DFT results

[HSEsol] MnFe2Pt in I-4m2, on the lattice of MoFe2Pt: calculated band gap = 0.0 eV
[DFT (r2SCAN)] rhombohedral RhMgCa2O6 in R-3, No. 148, (0001)-plane biaxial strain: -3.6% (remark: not the ground state): volume per atom = 11 Å3/atom